| Formula | Case | Theory | Remark | Quadrupole coupling C_Q of ²H [MHz] | Field-gradient asymmetry η |
|---|---|---|---|---|---|
| amorphous multicomponent oxide with In, Ga and Zn cations in a mole ratio of 1:4:1 | H atom (neighbours Zn at 1.79 Å (which has 3 O), In at 1.90 Å (5 O); nearest O at 2.48 and 2.63 Å) at an O vacancy holding one H (charge -1; as H on metal; the missing O was bonded to 1 In, 1 Ga and 1 Zn; nearest metals Ga at 1.5 Å, In at 1.8 Å, Zn at 2.3 Å, In at 3.4 Å and Ga at 3.6 Å) | r2SCAN meta-GGA | such values missed their lab check, which had only other elements; a learned potential made the glass; metals trap two of the electrons, and in HSE06 such forms are almost never as stable as charge +1 | 0.037 | 0.83 |
| amorphous Ga-Zn oxide (Ga:Zn = 2:1) | H atom (neighbours Ga at 1.56 Å (which has 3 O), Ga at 2.05 Å (3 O); nearest O at 2.45 and 2.63 Å) at an O vacancy holding one H (charge -1; as H on metal; the missing O was bonded to 3 Ga; nearest metals Ga at 1.5 Å, Ga at 1.7 Å, Ga at 2.1 Å, Zn at 3.6 Å and Ga at 3.6 Å) | r2SCAN meta-GGA | such values missed their lab check, which had only other elements; a learned potential made the glass; metals trap two of the electrons | 0.083 | 0.14 |
| amorphous In-Ga-Zn oxide (In:Ga:Zn = 1:3:2) | H atom (neighbours Ga at 1.57 Å (which has 3 O), Zn at 1.93 Å (4 O); nearest O at 2.50 and 2.62 Å; H at 2.03 Å) at an O vacancy holding two H (charge 0; as two H on metals; the missing O was bonded to 2 Ga and 2 Zn; nearest metals Zn at 1.9 Å, Ga at 2.0 Å, Ga at 2.1 Å, Zn at 2.4 Å and Zn at 3.4 Å) | LAK on r²SCAN geometries | such values missed their lab check, which had only other elements; a learned potential made the glass | 0.090 | 0.10 |
| amorphous In-Ga oxide (In:Ga = 1:5) | H atom (neighbours In at 1.76 Å (which has 4 O); nearest O at 2.58 and 2.61 Å) at interstitial H (charge -1; as H on metal; nearest metals In at 1.8 Å, Ga at 2.5 Å, Ga at 2.7 Å, Ga at 2.9 Å and Ga at 3.0 Å) | HSE06 on r²SCAN geometries | such values missed their lab check, which had only other elements; a learned potential made the glass; usually not the lowest form at this charge | 0.051 | 0.13 |
| amorphous multicomponent oxide with In, Ga and Zn cations in a mole ratio of 2:1:1 | H atom (neighbours Ga at 1.60 Å (which has 3 O), In at 2.10 Å (4 O); nearest O at 2.60 and 2.60 Å) at an O vacancy holding one H (charge -1; as H on metal; the missing O was bonded to 2 In and 1 Ga; nearest metals In at 2.0 Å, In at 2.1 Å, Ga at 2.1 Å, Zn at 2.7 Å and Zn at 3.2 Å) | r2SCAN meta-GGA | such values missed their lab check, which had only other elements; a learned potential made the glass; it may ionize in a larger cell; metals trap two of the electrons, and in HSE06 such forms are almost never as stable as charge +1 | 0.081 | 0.10 |
| amorphous multicomponent oxide with In, Ga and Zn cations in a mole ratio of 3:1:1 | H atom (of a hydroxyl; nearest O at 0.979 and 1.78 Å; its O has In at 2.17 Å (which has 6 O), In at 2.18 Å (6 O)) at interstitial H (charge -1; as a hydroxyl; nearest metals Ga at 2.6 Å, Ga at 2.7 Å, In at 2.7 Å, In at 2.8 Å and In at 3.2 Å) | HSE06 on r²SCAN geometries | such values missed their lab check, which had only other elements; a learned potential made the glass; metals trap two of the electrons, and in HSE06 such forms are almost never as stable as charge +1 | 0.247 | 0.04 |
| amorphous indium gallium oxide with an atomic In:Ga ratio of 2:1 | H atom (neighbours In at 1.81 Å (which has 4 O), In at 2.04 Å (5 O); nearest O at 2.36 and 2.86 Å; H at 2.17 Å) at an O vacancy holding two H (charge 0; as two H on metals; the missing O was bonded to 2 In and 2 Ga; nearest metals In at 1.9 Å, Ga at 2.1 Å, In at 2.1 Å, Ga at 2.9 Å and Ga at 3.4 Å) | r2SCAN meta-GGA | such values missed their lab check, which had only other elements; a learned potential made the glass; includes a lasting rearrangement of the glass | 0.063 | 0.11 |
| amorphous indium zinc oxide with an atomic In:Zn ratio of 1:1 | H atom (neighbours Zn at 1.74 Å (which has 4 O), Zn at 1.78 Å (3 O); nearest O at 2.52 and 2.89 Å) at an O vacancy with one H 2.3 Å away (charge -1; as H on metal; the missing O was bonded to 1 In and 3 Zn; the metals nearest to the vacant site are In at 1.9 Å, Zn at 2.0 Å, Zn at 2.2 Å, Zn at 2.2 Å and In at 3.0 Å) | LAK on r²SCAN geometries | such values missed their lab check, which had only other elements; a learned potential made the glass; it may ionize in a larger cell; metals trap two of the electrons, and in HSE06 such forms are almost never as stable as charge +1; the sign means little, as η is near 1 | -0.034 | 0.88 |
| amorphous gallium zinc oxide with an atomic Ga:Zn ratio of 1:1 | H atom (neighbours Ga at 1.64 Å (which has 2 O), Zn at 1.72 Å (3 O); nearest O at 2.44 and 2.52 Å) at an O vacancy holding one H (charge -1; as H on metal; the missing O was bonded to 2 Ga and 1 Zn; nearest metals Ga at 1.2 Å, Ga at 1.8 Å, Zn at 2.1 Å, Ga at 3.4 Å and Ga at 3.7 Å) | r2SCAN meta-GGA | such values missed their lab check, which had only other elements; a learned potential made the glass; metals trap two of the electrons | 0.078 | 0.27 |
| amorphous Ga-Zn oxide (Ga:Zn = 1:5) | H atom (of a hydroxyl; nearest O at 1.017 and 1.50 Å; its O has Zn at 2.02 Å (which has 4 O), Zn at 2.06 Å (4 O), Zn at 2.07 Å (2 O)) at interstitial H (charge -1; as a hydroxyl; nearest metals Zn at 2.5 Å, Zn at 2.5 Å, Zn at 2.6 Å, Zn at 2.6 Å and Zn at 2.9 Å) | HSE06 on r²SCAN geometries | such values missed their lab check, which had only other elements; a learned potential made the glass; it may ionize in a larger cell; metals trap two of the electrons, and in HSE06 such forms are almost never as stable as charge +1; includes a lasting rearrangement of the glass | 0.155 | 0.05 |
| amorphous indium gallium oxide with an atomic In:Ga ratio of 1:2 | H atom (of a hydroxyl; nearest O at 0.976 and 2.57 Å; its O has Ga at 2.10 Å (which has 5 O), In at 2.18 Å (5 O), In at 2.32 Å (6 O)) at interstitial H (charge -1; as a hydroxyl; nearest metals Ga at 2.5 Å, Ga at 2.6 Å, In at 2.6 Å, Ga at 2.8 Å and In at 2.8 Å) | r2SCAN meta-GGA | such values missed their lab check, which had only other elements; a learned potential made the glass; metals trap two of the electrons, and in HSE06 such forms are almost never as stable as charge +1; includes a lasting rearrangement of the glass | 0.270 | 0.04 |
| amorphous multicomponent oxide with In, Ga and Zn cations in a mole ratio of 1:3:6 | H atom (neighbours Zn at 1.62 Å (which has 3 O), In at 1.94 Å (5 O); nearest O at 2.62 and 2.68 Å) at an O vacancy holding one H (charge -1; as H on metal; the missing O was bonded to 3 In and 1 Zn; nearest metals In at 2.1 Å, Zn at 2.3 Å, In at 2.4 Å, In at 2.4 Å and In at 3.1 Å) | HSE06 on r²SCAN geometries | such values missed their lab check, which had only other elements; a learned potential made the glass; it may ionize in a larger cell; metals trap two of the electrons, and in HSE06 such forms are almost never as stable as charge +1 | 0.064 | 0.31 |
| amorphous multicomponent oxide with In, Ga and Zn cations in a mole ratio of 2:1:3 | H atom (neighbours In at 1.97 Å (which has 4 O), In at 2.03 Å (5 O); nearest O at 2.64 and 2.78 Å) at an O vacancy holding one H (charge +1; as H on metal; the missing O was bonded to 2 In and 1 Ga; nearest metals In at 2.1 Å, In at 2.3 Å, Ga at 2.7 Å, Zn at 3.0 Å and Ga at 3.2 Å) | HSE06 on r²SCAN geometries | such values missed their lab check, which had only other elements; a learned potential made the glass; includes a lasting rearrangement of the glass | 0.040 | 0.32 |
| amorphous multicomponent oxide with In, Ga and Zn cations in a mole ratio of 3:2:1 | H atom (neighbours In at 1.75 Å (which has 4 O), In at 1.88 Å (4 O); nearest O at 2.48 and 2.73 Å; H at 2.13 Å) at an O vacancy holding two H (charge 0; as two H on metals; the missing O was bonded to 3 In and 1 Ga; nearest metals In at 2.1 Å, Ga at 2.2 Å, In at 2.4 Å, In at 2.4 Å and Ga at 3.7 Å) | HSE06 on r²SCAN geometries | such values missed their lab check, which had only other elements; a learned potential made the glass | 0.086 | 0.13 |
| amorphous indium zinc oxide with an atomic In:Zn ratio of 2:1 | H atom (neighbours Zn at 1.74 Å (which has 3 O), In at 1.85 Å (4 O); nearest O at 2.65 and 2.78 Å) at interstitial H (charge -1; as H on metal; nearest metals Zn at 1.7 Å, In at 1.9 Å, Zn at 2.8 Å, Zn at 3.0 Å and Zn at 3.4 Å) | r2SCAN meta-GGA | such values missed their lab check, which had only other elements; a learned potential made the glass; usually not the lowest form at this charge; includes a lasting rearrangement of the glass | 0.063 | 0.26 |
| amorphous multicomponent oxide with In, Ga and Zn cations in a mole ratio of 5:1:3 | H atom (neighbours In at 1.96 Å (which has 5 O), In at 1.96 Å (5 O); nearest O at 2.57 and 2.61 Å) at interstitial H (charge -1; as H on metal; nearest metals In at 2.0 Å, In at 2.0 Å, Zn at 2.6 Å, Zn at 3.0 Å and Ga at 3.2 Å) | r2SCAN meta-GGA | such values missed their lab check, which had only other elements; a learned potential made the glass; usually not the lowest form at this charge | 0.049 | 0.26 |